Calculated properties

At the DFT-PBE level, TiCo₃Si₂ [P6/mmm, No. 191] shows a ΔH_f of -0.52 eV atom⁻¹.
At the DFT-PBE level, TlBaCl₃ [Pnma, No. 62] shows a density of 4.28 g cm⁻³, an energy relative to the most stable decomposition products of 27 meV/atom and a cohesion energy of 3.61 eV atom⁻¹.
At the DFT-HSE06 level, tantalum(IV) chloride [C2/m, No. 12] shows a calculated minimum direct energy gap of 2.20 eV.
According to DFT-HSE06, KCuAsO₄ [I4̄, No. 82] has an atomic volume of 15.5 Å³ per atom.
At the r2SCAN+U level, LiTiO2 [I41/a] shows a ΔH_f of -2.84 eV atom⁻¹.
According to DFT-r2SCAN, Ta₂ZnC [P6₃/mmc, No. 194] has a ΔH_f of -0.45 eV atom⁻¹.
At the DFT-r2SCAN level, Mg2RuB2 [Immm] shows a density of 4.80 g cm⁻³, an energy relative to the most stable decomposition products of 41 meV/atom, a cohesion energy of 4.61 eV atom⁻¹ and a density of states at the Fermi energy of 0.08 per eV per atom.
At the rev-vdW-DF2 level, TlBr [I41md] shows a net spin moment of 0.00 μB/atom.
At the DD-r2SCANH with spin-orbit coupling level, rhodium sesquioxide(III) shows a calculated energy gap of 1.58 eV. As measured, it has a band gap of 1.2 eV (III).
According to DFT-r2SCAN, ZnTe2O5 [Pbcn] has an atomic volume of 14.7 Å³ per atom.
According to r2SCAN+rVV10, SrCoS₂ [Cmcm, No. 63] has a ΔH_f of -1.43 eV atom⁻¹.
At the r2SCAN+D4 level, Hg₉O₆Br₂ [P1, No. 1] shows a net spin moment of 0.00 μB/atom.
According to r2SCAN+D3, Hg2Cl [I4/mmm] has a ΔH_f of -0.46 eV atom⁻¹.
At the r2SCAN+rVV10 level, BiBeCl5 [Pbcm] shows a ΔH_f of -1.37 eV atom⁻¹.
At the r2SCAN+rVV10 level, Cs2AgWCl6 [Fm-3m] shows a density of 4.69 g cm⁻³, an energy relative to the most stable decomposition products of 69 meV/atom and a cohesion energy of 3.63 eV atom⁻¹.
At the DFT-HSE06 level, ferrosoferric oxide [Imma, No. 74] shows an E_g (HSE06) of 0.81 eV.
At the DFT-r2SCAN level, Gd₃Ga₂ [P4/mbm, No. 127] shows a density of 7.79 g cm⁻³, an energy relative to the most stable decomposition products of 24 meV/atom and a cohesion energy of 4.11 eV atom⁻¹.
According to r2SCAN+rVV10, ScSbSe₂S [Pnma, No. 62] has a net spin moment of 0.00 μB/atom.
According to r2SCAN+U, FeB2O4 [P21/c] has a net spin moment of 0.00 μB/atom.
At the DFT-r2SCAN level, Li2Mn3O4 [R-3m] shows a net spin moment of 0.00 μB/atom.
According to r2SCAN+rVV10, Cs2SiTeO6 [P-31c] has a calculated minimum direct energy gap of 3.70 eV.
At the r2SCAN+rVV10 level, ZrTeI [F4̄3m, No. 216] shows an atomic volume of 32.4 Å³ per atom.
At the DFT-PBE level, V₃Ir₅ [Amm2, No. 38] shows a density of 16.54 g cm⁻³, an energy relative to the most stable decomposition products of 22 meV/atom, a cohesion energy of 7.10 eV atom⁻¹ and a density of states at the Fermi energy of 0.79 per eV per atom.
At the PET-MAD, harmonic (on a structure that the potential relaxed and DFT didn't) level, RbK₅O₃ [R3̄m, No. 166] shows a frequency of the softest zone-centre optic mode with a machine-learning interatomic potential (negative when imaginary) of 26 cm⁻¹, a maximum phonon frequency at Γ from a machine-learned interatomic potential (no NAC) of 308 cm⁻¹, a phonon ω_min over cell-doubling q (ML potential, < 0 if imaginary) of 11 cm⁻¹, a most negative phonon frequency (MLIP, 0 if no imaginary modes) of 0 cm⁻¹, a maximum phonon frequency (machine-learning potential) of 311 cm⁻¹ and a mean phonon frequency ⟨ω⟩ (MLIP) of 158 cm⁻¹.
At the r2SCAN+rVV10 level, CsBaAu₃Sb₂ [R3̄m, No. 166] shows a ΔH_f of -0.61 eV atom⁻¹.
At the DFT-r2SCAN level, NaAg(CO₃)₂ [I4/m, No. 87] shows an atomic volume of 13.2 Å³ per atom.
At the r2SCAN+rVV10 level, KMgP [P4/nmm, No. 129] shows an atomic volume of 24.6 Å³ per atom.
At the DFT-r2SCAN level, CaFe2B2 [I4/mmm] shows a net spin moment of 0.42 μB/atom.
At the PBEsol, harmonic level, LiTl₂AgTe₂ [P4̄m2, No. 115] shows a minimum PBEsol ω_opt at Γ (< 0 if imaginary) of 30 cm⁻¹, a highest Γ-point phonon frequency without LO-TO splitting (PBEsol) of 277 cm⁻¹, a PBEsol-calculated frequency of the lowest-lying cell-doubling phonon (negative for an unstable mode) of -6 cm⁻¹ and an upper edge of the PBEsol phonon spectrum of 283 cm⁻¹.
At the r2SCAN+U fit to orders level, Cr₃MoO₈ [P2, No. 3] (transition: Curie) shows a magnon stiffness by total-energy mapping analysis of 87 meV Å².
According to DFT-PBE, LiSmSe₂ [Fd3̄m, No. 227] (remark: 4f moments left out) has a net spin moment of 0.00 μB/atom.
At the DFT-r2SCAN level, K4CoO2I [Immm] shows a ΔH_f of -1.22 eV atom⁻¹.